tetragonal AgHg<sub>2</sub>InSe<sub>4</sub> (space group I-42m), ε<sub>biax</sub> = -1% in the (001) plane by rev-vdW-DF2 → energy difference ΔE with respect to the unstrained lattice 0.606 meV atom⁻¹, ⟨σ<sub>∥</sub>⟩ (tension positive) -0.315 GPa
trigonal AgAlSe<sub>2</sub> (space group P3m1), -1.5% (0001) biaxial strain, out-of-plane dimension fixed by OFR2 → energy difference ΔE with respect to the unstrained lattice 5.100 meV atom⁻¹, ⟨σ<sub>∥</sub>⟩ (tension positive) -2.517 GPa
InSb-IV (space group Cmcm), +2.4% uniaxial strain along [100], other dimensions held by PET-OMat-S (machine-learned potential) → energy difference ΔE with respect to the unstrained lattice 4.816 meV atom⁻¹, tension-positive uniaxial stress 2.085 GPa
Sc3As2S (space group Immm), -1% biaxial strain in the (100) plane by MS0 → energy difference ΔE with respect to the unstrained lattice 3.149 meV atom⁻¹, ⟨σ<sub>∥</sub>⟩ (tension positive) -2.053 GPa
CdInGaSe2Te2 (space group C2), +2.4% uniaxial strain along [001] by r2SCAN+SOC → energy difference ΔE with respect to the unstrained lattice 1.614 meV atom⁻¹, tension-positive uniaxial stress 0.699 GPa
orthorhombic Cu<sub>3</sub>PS<sub>4</sub> (space group Pmn2<sub>1</sub>), -1.5% (010) biaxial strain, out-of-plane dimension fixed by DFT-r2SCAN → energy difference ΔE with respect to the unstrained lattice 5.196 meV atom⁻¹, ⟨σ<sub>∥</sub>⟩ (tension positive) -3.351 GPa
monoclinic KRbMg<sub>3</sub>GeP<sub>4</sub> (space group P2), under uniaxial strain of +1.2% in the [001] direction by DFT-PBEsol → energy difference ΔE with respect to the unstrained lattice 0.292 meV atom⁻¹, tension-positive uniaxial stress 0.310 GPa
hexagonal-diamond Ge (space group P6<sub>3</sub>/mmc), [0001], [11-20] shear strain component = +4.5% by MACE-MPA-0+D3(BJ) (machine-learned potential) → energy difference ΔE with respect to the unstrained lattice 6.039 meV atom⁻¹, shearing stress (τ) 1.852 GPa
gamma-TiAl (space group P4/mmm), +1.2% shear strain between [001] and [110] by EAM (force field) → energy difference ΔE with respect to the unstrained lattice 0.693 meV atom⁻¹, shearing stress (τ) 1.106 GPa
triclinic In<sub>2</sub>GaAlSb<sub>3</sub>As (space group P1), +2% (001) biaxial strain, out-of-plane dimension fixed by DFT-PBEsol → energy difference ΔE with respect to the unstrained lattice 7.582 meV atom⁻¹, ⟨σ<sub>∥</sub>⟩ (tension positive) 1.980 GPa
rhombohedral InFeB<sub>2</sub>O<sub>6</sub> (space group R-3), under uniaxial strain of -1% in the [11-20] direction by MACE-MPA-0 (machine-learned potential) (remark: not the ground state) → energy difference ΔE with respect to the unstrained lattice 0.774 meV atom⁻¹, tension-positive uniaxial stress -2.469 GPa
B4PAs2Sb (space group R3m), -0.5% biaxial strain in the (11-20) plane by SevenNet-l3i5 (machine-learned potential) → energy difference ΔE with respect to the unstrained lattice 0.559 meV atom⁻¹, ⟨σ<sub>∥</sub>⟩ (tension positive) -1.260 GPa
monoclinic Rb<sub>2</sub>YScSe<sub>4</sub> (space group P2/m), +2.4% [001] uniaxial strain, lateral dimensions fixed by PET-OMAD-S (machine-learned potential) → energy difference ΔE with respect to the unstrained lattice 3.537 meV atom⁻¹, tension-positive uniaxial stress 1.640 GPa
monoclinic KNa<sub>2</sub>POS<sub>3</sub> (space group Cm), ε<sub>biax</sub> = +4.5% in the (001) plane by MACE-MPA-0 (machine-learned potential) → energy difference ΔE with respect to the unstrained lattice 1.940 meV atom⁻¹, ⟨σ<sub>∥</sub>⟩ (tension positive) 0.213 GPa
MnGaGe (space group P4/nmm), -2.4% uniaxial strain along [100] by vdW-DF (remark: doubtful) → energy difference ΔE with respect to the unstrained lattice 1.885 meV atom⁻¹
cubic TiS<sub>2</sub>, ε<sub>biax</sub> = -2.25% in the (110) plane by DFT-HSE06 → energy difference ΔE with respect to the unstrained lattice 8.537 meV atom⁻¹, ⟨σ<sub>∥</sub>⟩ (tension positive) -2.645 GPa
rhombohedral VFeF<sub>6</sub> (space group R-3), ε<sub>biax</sub> = -2% in the (0001) plane by MACE-MPA-0 (machine-learned potential) → energy difference ΔE with respect to the unstrained lattice 2.066 meV atom⁻¹, ⟨σ<sub>∥</sub>⟩ (tension positive) -1.093 GPa
tetragonal scheelite BiVO<sub>4</sub> (space group I4<sub>1</sub>/a), ε<sub>biax</sub> = -3% in the (110) plane by PET-OMAD-S+D3(BJ) (machine-learned potential) → energy difference ΔE with respect to the unstrained lattice 13.82 meV atom⁻¹, ⟨σ<sub>∥</sub>⟩ (tension positive) -5.779 GPa
half-Heusler MgPtSb (space group F-43m), +0.5% biaxial strain in the (110) plane by PET-OMat-S (machine-learned potential) → energy difference ΔE with respect to the unstrained lattice 0.348 meV atom⁻¹, ⟨σ<sub>∥</sub>⟩ (tension positive) 0.497 GPa
rhombohedral Mg<sub>2</sub>Zn<sub>3</sub>Se<sub>4</sub>Te (space group R3m), -3.6% [1-100] uniaxial strain, lateral dimensions fixed by DFT (LDA) → energy difference ΔE with respect to the unstrained lattice 9.352 meV atom⁻¹, tension-positive uniaxial stress -3.474 GPa
Cu2ZnSnSeTe3 (space group Cm), +2% biaxial strain in the (001) plane by PET-OMat-S (machine-learned potential) → energy difference ΔE with respect to the unstrained lattice 3.959 meV atom⁻¹, ⟨σ<sub>∥</sub>⟩ (tension positive) 1.091 GPa
rhombohedral Ca<sub>4</sub>As<sub>2</sub>BrI (space group R-3m), [11-20], [1-100] shear strain component = +4.5% by DFT-r2SCAN → energy difference ΔE with respect to the unstrained lattice 4.856 meV atom⁻¹, shearing stress (τ) 1.165 GPa
HgTe (space group F-43m), -4.5% biaxial strain in the (001) plane by DFT (LDA) → energy difference ΔE with respect to the unstrained lattice 19.21 meV atom⁻¹, ⟨σ<sub>∥</sub>⟩ (tension positive) -2.087 GPa
orthorhombic CdHg<sub>2</sub>ZnTeS<sub>3</sub> (space group Amm2), [010], [001] shear strain component = +2.25% by DFT-r2SCAN → energy difference ΔE with respect to the unstrained lattice 1.155 meV atom⁻¹, shearing stress (τ) 0.624 GPa